wurtzite ZnO in P63mc, Ag on Zn's site next to S on O's site, in its lowest form at each charge by DD-r²SCAN (remark: not checked against measurements) => algebraically smallest eigenvalue of Pij, the elastic dipole tensor, in the +3 charge state with EF at the valence-band edge (positive if the crystal expands) 20.9 eV, middle principal elastic dipole moment at charge +3, Fermi level at VBM (sign convention: positive expands the crystal) 26.9 eV, largest elastic dipole eigenvalue at charge +3, Fermi energy at the valence-band maximum (positive if the lattice expands) 32.4 eV
O interstitial in amorphous Ga-Zn-O (Ga:Zn = 1:1) by HSE06 (relaxed in HSE06) (remark: a learned potential made the glass; not checked against measurements; a lower hop is often missed) => standard deviation over sites of the lowest single-hop barrier (charge -2, the spare oxide ion moves on) 0.37 eV